Calculated properties

monoclinic Gd2O3 (010) surface (space group C2/m), Gd2O3-terminated, with Gd2O3 beneath, from the bulk band edges; r2SCAN; ionization potential: 4.7 eV
Ca0.244Pb0.756Se (space group Fm-3m), statistically disordered mixed crystal; HSE06; computed band gap with spin-orbit coupling: 1.08 eV
epsilon1-Cu3Ge, dilute Ga impurity; r2SCAN (remark: it replaces Ge; with a chemical potential of 0.0 eV for the replaced atom); heat of solution from its element: -0.49 eV
RbPaS3 (space group Pm-3m), substitutional Ho impurity at the Pa site (Ho_{Pa}), optimal growth conditions for forming the defect; r2SCAN+rVV10 with HSE06 band edges; formation energy with Fermi level at valence band top (charge -2): 2.32 eV
Y2MgGe2 (110) surface (space group P4/mbm), terminated by half a layer of Mg, with Y beneath; r2SCAN; outer atoms move out from slab middle (Mg): -0.10 Å
MoO3 (space group Pna21), vacant Mo site (Vac_{Mo}), optimal growth conditions for forming the defect; r2SCAN with HSE06 band edges (remark: further charges may be stable); formation energy with Fermi level at valence band top (charge -6): 21.12 eV
chalcopyrite In0.5Al0.5As (110) surface, As-terminated, with InAl beneath, from the bulk band edges; r2SCAN+rVV10; ionization potential: 5.4 eV
Ba7Al(BO3)6 (11-20) surface (space group R-3), terminated by half a layer of O, with Ba beneath; r2SCAN; work function: 4.4 eV
orthorhombic CaF2, substitutional Cl impurity at the F site (Cl_{F}), on the 4c site with fractional coordinates (0.48, 0.25, 0.84); r2SCAN with HSE06 band edges; unpaired electrons (charge +3): 1; unpaired electrons (charge +2): 0.00; unpaired electrons (charge +1): 1; unpaired electrons (charge 0): 0.00
tilasite (CaMg(AsO4)F), vacant Mg site (Vac_{Mg}); r2SCAN with HSE06 band edges; zero phonon line (electron capture at charge -1): 3.89 eV; relaxation energy (electron capture at charge -1): 1.46 eV; mean phonon energy (electron capture at charge -1): 63 meV; lower bound on the Huang Rhys factor (electron capture at charge -1): 23.1; classical barrier to nonradiative capture (electron capture at charge -1): 1.02 eV; emission peak if radiative (electron capture at charge -1): 2.44 eV
Ba3Ga3N5 (100) surface (space group C2/c), Ba-terminated, with Ba and 2 N beneath; r2SCAN; surface energy: 0.6 J/m²
Ca3Ni4Ga4 (211) surface (space group I-43m), Ga-terminated, with 2 Ga beneath and, on the other side, CaNiGa-terminated, with 2 Ni beneath; r2SCAN; mean surface energy: 1.29 J/m²; mean tensile surface stress averaged over directions: 0.9 N/m